DFT (r2SCAN) gives WScB4 (Immm) a calculated band gap of 0.00 eV.
hybrid DFT (HSE06) gives LiBe3AlO5 (P63mc) a calculated band gap of 9.15 eV.
DFT (r2SCAN) predicts that MoTi2B4 (Imm2) has a calculated band gap of 0.00 eV.
DFT (PBEsol) predicts that VMgSrN3 (P21) has a calculated band gap of 2.00 eV.
HSEsol predicts that Sr2ZnWO6 (I4/m) has a calculated band gap of 4.64 eV.
hybrid DFT (HSE06) predicts that BiSrLi (Pnma) has a calculated band gap of 1.07 eV.
hybrid DFT (HSE06) gives ZrBeYN3 (Cmcm) a calculated band gap of 1.25 eV.
GW (G0W0@HSE06) gives SnMgCs2 (Cmcm) (start: HSE06) a calculated band gap of 0.97 eV.
DFT (PBE) gives Gd9O3N7 (Cm) a calculated band gap of 0.09 eV.
hybrid DFT (HSE06) gives Rb2Bi2(SeO3)3F2 (Cm) a calculated band gap of 4.62 eV.
HSE06 with spin-orbit coupling gives CdZnS2 (I-42d) a calculated band gap of 2.62 eV.
DD-r2SCANH with spin-orbit coupling predicts that PtLi2S2 (Immm) has a calculated band gap of 2.32 eV.